Mg- and W-codoped o-ZrO$_2$ (Pca2₁), Mg at 3.12% and W at 3.12% of the cation sublattice, fully relaxed, single Zr$_{30}$MgWO$_{64}$ SQS by HSE06 hybrid DFT (remark: not checked against measurements) => calculated E$_g$ (counting any defect levels) 4.07 eV